Crystal, Case, Functional, Remark, Result
Rh(hfac)(CO)2 adsorbed on Rh(111) precovered with 2.5 I per nm², "1.57 nm² cell, hfac: hexafluoroacetylacetonate", optB88-vdW//rev-vdW-DF2, the same calculation in rev-vdW-DF2 missed its lab check on clean surfaces, adsorption energy ΔE_ads (exothermic negative) -3.36 eV; adsorption energy difference from the bare surface (positive if weaker) 0.05 eV
Ir(CH2CHCH2)(CO)3 on CO/Ir(111) at a precoverage of 5.6 CO/nm², 1.61 nm² cell, rev-vdW-DF2, this method missed its lab check on clean surfaces; a bond is so stretched that an adsorbate may be little more than its pieces; a ligand is bound by another atom than usual; an adsorbed state may be short-lived, adsorption energy ΔE_ads (exothermic negative) -3.25 eV